VSbO4 (space group No. 141); r²SCAN; cell volume per atom: 13.5 Å³/atom